Computed values

| compound | symmetry | system | theory | remark | E_f [eV atom⁻¹] |
|---|---|---|---|---|---|
| CuPSe | Pnma | - | rev-vdW-DF2 | doubtful: it includes the strain energy of another functional's geometry | -0.1 |
| Al₇Cu₂NiPt₂ | Cm | - | PET-OMat-S (machine-learned potential) | - | -0.5 |
| OsTlOCl4 | C2/m | sheet, 1 layer | r2SCAN+rVV10 | - | -0.9 |
| Nb8Ni | I4/mmm | - | PET-OMat-S (machine-learned potential) | - | 0.0 |
| Cr3Si-type PtV₃ | - | - | PBEsol | - | -0.5 |
| NiAuSb | F-43m | - | LDA | doubtful: it includes the strain energy of another functional's geometry | -0.1 |
| Bi₂TiZr₆ | P-62m | - | PET-OMAD-S (machine-learned potential) | - | -0.3 |
| Ag₄Pt₇ | C2/m | - | PBEsol | - | 0.0 |